Calculated properties

Q: What does r2SCAN ΔSCF on r2SCAN+rVV10 geometries give for a Si atom (in H9NSi3; bonded to 2 H and N, and to O of the surface) of reacted trisilylamine (rearranged) on clean MgO(100) (adsorbed at an areal density of 0.71/nm²) (remark: not checked against measurements; other products may be lower)?
A: The ΔBE(Si 2p3/2) vs. Si bonded to 3 H and N in SiH3(NSi2H6)(g) is -1.47 eV, the initial-state part of the Si 2p3/2 shift (relative to Si bonded to 3 H and N in gaseous SiH3(NSi2H6)) is -0.35 eV and the final-state (screening) part of the Si 2p3/2 shift (relative to Si bonded to 3 H and N in gaseous SiH3(NSi2H6)) is -1.12 eV.

Q: What does PBEsol ΔSCF on r2SCAN+rVV10 geometries give for a Si atom (in Cl2HSi; bonded to H and 2 Cl, and to Si of the surface) of the adsorbed product of the step Si-H* + SiHCl3 → Si-SiHCl2* + HCl on (2×1)-reconstructed Si(100) surface with each dimer atom capped by one H (adsorbed at an areal density of 0.85/nm²) (remark: not checked against measurements; the product may have lower forms)?
A: The ΔEb(Si 2p3/2) relative to the Si site with bonds to H and 3 Cl in an isolated SiHCl3 molecule is -3.09 eV.

Q: What does r2SCAN ΔSCF on r2SCAN+rVV10 geometries give for a Si atom (in ClH2Si; bonded to 2 H and Cl, and to O of the surface) of reacted SiH2Cl2 (split into ClH2Si (on O) and Cl (on Ga)) on a-InGaZnO4 with OH coverage of 6.9 nm⁻² (adsorbed at an areal density of 0.86/nm²) (remark: not checked against measurements; one small patch, and a learned potential made the glass; the surface is metastable, as it has a lower form; other products may be lower)?
A: The Si 2p3/2 CLS (reference: Si bonded to 2 H and 2 Cl in SiH2Cl2 gas) is -2.07 eV, the initial-state term of the Si 2p3/2 BE shift against Si with bonds to 2 H and 2 Cl in SiH2Cl2 vapour is -1.01 eV and the core-hole screening contribution to the Si 2p3/2 BE shift (referenced to Si with 2 H and 2 Cl bonded neighbors in SiH2Cl2 vapor) is -1.06 eV.

Task: estimate the r2SCAN ΔSCF on r2SCAN+rVV10 geometries result for a Si atom (in H7NSi3; bonded to 2 H and N, and to 2 W of the surface; Si-N 1.82 Å, Si-surface W 2.53 to 2.65 Å) of reacted trisilylamine (split into H8NSi3 (on W) and H (on W)) on bare W(110) surface (adsorbed at an areal density of 0.88/nm²) (remark: not checked against measurements; other products may be lower).
Answer: Si 2p3/2 core-level shift with respect to gaseous SiH3(NSi2H6) (its Si bound to 3 H and N) after addition of the adsorbate-free surface work function -1.65 eV, initial-state part of the Si 2p3/2 shift (relative to Si bonded to 3 H and N in gaseous SiH3(NSi2H6), after adding the adsorbate-free surface's work function) 1.39 eV and final-state (screening) part of the Si 2p3/2 shift (relative to Si bonded to 3 H and N in gaseous SiH3(NSi2H6), after adding the adsorbate-free surface's work function) -3.04 eV

Q: What does r2SCAN ΔSCF on r2SCAN+rVV10 geometries give for a Si atom (in ClSi; bonded to Cl, and to O and 2 Ir of the surface) of reacted SiH3Cl (split into ClSi (on Ir and O), 2 × H (on Ir) and OH (with O from the slab, with no bond to the surface)) on Ir(111) surface with a 1/4 ML (2×2) oxygen overlayer in fcc hollow sites (adsorbed at an areal density of 0.98/nm²) (remark: not checked against measurements; other products may be lower)?
A: The Si 2p3/2 core-level shift with respect to gaseous SiH3Cl (its Si bound to 3 H and Cl) after addition of the adsorbate-free surface work function is -1.37 eV, the initial-state part of the Si 2p3/2 shift (relative to Si bonded to 3 H and Cl in gaseous SiH3Cl, after adding the adsorbate-free surface's work function) is 1.69 eV and the final-state (screening) part of the Si 2p3/2 shift (relative to Si bonded to 3 H and Cl in gaseous SiH3Cl, after adding the adsorbate-free surface's work function) is -3.06 eV.

Task: estimate the PBEsol ΔSCF on r2SCAN+rVV10 geometries result for a Si atom (bonded to O and 3 C) of intact adsorbed SiMe3(OMe) on bare alpha-Al2O3 (0001) (adsorbed at an areal density of 0.73/nm²) (remark: not checked against measurements; at best metastable, as a reacted form is lower).
Answer: core-level Si 2p3/2 binding-energy shift (relative to Si bonded to O and 3 C in gaseous SiMe3(OMe)) 0.42 eV

Q: What does r2SCAN ΔSCF on r2SCAN+rVV10 geometries give for a Si atom (bonded to H and 3 C) of intact adsorbed SiHMe3 on bare Ru(0001) surface (adsorbed at an areal density of 0.99/nm²) (remark: not checked against measurements; at best metastable, as a reacted form is lower)?
A: The core-level Si 2p3/2 binding-energy shift (relative to Si bonded to H and 3 C in gaseous SiHMe3, after adding the adsorbate-free surface's work function) is -0.77 eV, the initial-state part of the Si 2p3/2 shift (relative to Si bonded to H and 3 C in gaseous SiHMe3, after adding the adsorbate-free surface's work function) is 0.98 eV and the final-state (screening) part of the Si 2p3/2 shift (relative to Si bonded to H and 3 C in gaseous SiHMe3, after adding the adsorbate-free surface's work function) is -1.75 eV.

Task: estimate the RPBE ΔSCF on r2SCAN+rVV10 geometries result for a Si atom (in F3Si; bonded to 3 F, and to Ru of the surface) of reacted SiF4 (split into F3Si (on Ru) and F (on Al and Ru)) on clean RuAl(110) (adsorbed at an areal density of 1.00/nm²) (remark: not checked against measurements; other products may be lower).
Answer: ΔEB(Si 2p3/2) relative to Si bound to 4 F in SiF4(g), with the adsorbate-free work function φ added to the Fermi-referenced EB -5.66 eV